BeS (space group P42/mnm) / HSE06 hybrid DFT (remark: doubtful: it includes the strain energy of another functional's geometry) / formation energy -1.12 eV per atom; vs measured: BeS (sphalerite, F-43m): formation enthalpy = -56.1 kcal/mol (powder)
Fr2KTl3Cl6 (space group Amm2) / r2SCAN meta-GGA / lowest optical phonon at the zone centre (negative if imaginary) -35.81 cm⁻¹ / mean electronic relative permittivity 3.016 / long-wavelength refractive index (mean over directions) 1.737
PtCuGa4 (space group P4/mmm) / vdW-DF-cx (remark: doubtful: it includes the strain energy of another functional's geometry) / formation energy -0.32 eV per atom
TaGeSb (space group P4/nmm) / GGA-PBEsol / formation energy -0.26 eV per atom
SrLaAgSe3 (space group Cmcm) / SevenNet-0 (machine-learned potential) / volume 28.1 Å³ per atom
NbAuPd (space group Cmme) / optB88-vdW / calculated band gap 0.00 eV
Li2AlIrO4 (space group P2/m) / r2SCAN meta-GGA / formation energy -2.06 eV per atom
Rb4SnP2 (space group R-3m) / r2SCAN meta-GGA / lowest optical phonon at the zone centre (negative if imaginary) -197.8 cm⁻¹